Sn4S7Se (No. 6) by HSE06 hybrid DFT -> computed band gap 1.89 eV
lautite (CuAsS), Co incorporated on the Cu sublattice (CoCu), on 1 of 8 sublattice sites by HSE06 hybrid DFT -> net spin moment of the cell 2 μB, largest spin moment on one atom 1.825 μB
α-Ti (No. 194), (11-20)-oriented surface, 8.7 Å thick film by DFT-LDA -> computed band gap 0.00 eV [measured: bulk Ti (P63/mmc): band gap = 0 eV (a metal, no gap)]
HfSnO4 (No. 65), (010)-oriented surface, 13.6 Å thick film by DFT (PBEsol) -> computed band gap 1.77 eV
α-cristobalite SiO2 (P41212), (001) surface, 10.7 Å film by DFT (PBE) -> computed band gap 3.71 eV [measured: bulk SiO2 (phase not stated): band gap = 9.0 eV (indirect)]
SiGe (No. 166) by DFT (PBE) -> volume 22.1 Å³ per atom
CdS (No. 194), (10-10)-oriented surface, 6.6 Å thick film by r2SCAN meta-GGA -> electron affinity 4.66 eV [measured: CdS (P63mc): electron affinity = 4.5 eV (n-type)]
RbTlTe (No. 62), (010)-oriented surface, 7.7 Å thick film by HSE06@PBE -> computed smallest direct gap 1.597 eV
Pt3SeS5 (No. 146), two-dimensional crystal, 2L by r2SCAN+rVV10 -> computed smallest direct gap 0.865 eV
Cu3Au-type Cu3Pt, Ga incorporated on the Cu sublattice (GaCu), on 1 of 24 sublattice sites by PET-OMat-S (machine-learned potential) -> substitution energy -1.06 eV
rhombohedral GeSe (No. 160), two-dimensional crystal, layer number N = 1 by DFT-LDA -> hole mass (harmonic mean over directions) 2.588 m_e
CdHg2SeTe2 (P3m1) by r2SCAN meta-GGA -> volume 33.3 Å³ per atom
Bi2S3 (No. 166), two-dimensional crystal, 3L by DFT-LDA -> electron affinity 5.65 eV
W3S4Se2 (P3m1), Cl substituting for S (site 2 of 4), 1 in 16 by PBE+D3(BJ) -> lattice constant a 3.195 Å, lattice constant c 18.48 Å, mean distance from the doped site to its 3 nearest neighbours 2.524 Å, change in volume per atom -0.035 %
Li2O (Fm-3m), (110) surface, 11.5 Å film by rigid-ion Morse (force field) -> surface energy 0.93 J/m²
BiSbTe3 (No. 8) by PBE+D3(BJ) -> density of states within about 0.4 eV of the Fermi level 0.164 states/eV per atom
MgAl2, (0001) film, about 7 Å thick ({111} on the underlying cubic axes), with In for the outermost Al by DFT (PBEsol) -> mean distance to the nearest neighbour 2.960 Å, height between the outermost atoms 5.341 Å, distance from a replaced site to the nearest atom of the rest of the film 3.171 Å
ZrBeSi (No. 194), (11-20)-oriented surface, 9.3 Å thick film by DFT (PBE) -> work function 4.38 eV
TiCrI6 (R3) by PBE+D3(BJ) -> lattice constant a 6.876 Å, lattice constant c 19.55 Å, density 5.360 g/cm³, mean distance to the nearest neighbour 2.740 Å, mean spacing of the layers 6.516 Å
Sc2InAlO6 (No. 146), Pb incorporated on the Al sublattice (PbAl), on 1 of 4 sublattice sites by r2SCAN meta-GGA -> net spin moment of the cell 1 μB, largest spin moment on one atom 0.144 μB
1T-IrTe2, two-dimensional crystal, layer number N = 1 by PBE+D3(BJ) -> density of states within about 0.2 eV of the Fermi level 0.844 states/eV per atom
InAl5As6 (No. 164) by MS2 -> density of states within about 0.4 eV of the Fermi level 0.226 states/eV per atom
CdHgS2 (No. 156), (11-20)-oriented surface, 6.3 Å thick film by HSE06@PBE -> ionization potential 6.60 eV
MnNiTe2 (No. 164), (10-10)-oriented surface, 13.9 Å thick film by DFT (PBEsol) -> net magnetic moment 0.82 μB per atom
rocksalt SiC, (001)-oriented surface, 4.1 Å thick film by PBE+D3 (remark: doubtful: it includes the strain energy of another functional's geometry) -> surface energy 1.82 J/m² [measured: SiC (phase not stated): mean surface energy = 2.8 J/m² (ceramic)]
Al2NP (No. 156), (11-20)-oriented surface, 8.7 Å thick film by PBEsol+D3 -> electron affinity 3.96 eV
Pd3IrCo12 (P-6m2) by DFT (PBEsol) -> net magnetic moment 1.34 μB per atom
ZrO2 (No. 137), (100)-oriented surface, 12.7 Å thick film by HSE06 hybrid DFT -> computed band gap 4.89 eV [measured: bulk ZrO2 (tetragonal, P42/nmc): band gap = 5.8 eV]
SrGaSiH (No. 156), (11-20)-oriented surface, 8.4 Å thick film by SevenNet-l3i5 (machine-learned potential) -> surface energy 0.68 J/m²
TaW (No. 65), (010)-oriented surface, 9.3 Å thick film by DFT (PBE) -> surface energy 2.69 J/m²
MgPbO2 (No. 129), (100)-oriented surface, 8.0 Å thick film by HSE06@PBE -> computed smallest direct gap 2.812 eV
15R-ZnS (R3m), (11-20) surface, 7.7 Å film by PET-OMAD-S+D3(BJ) (machine-learned potential) -> surface energy 0.76 J/m²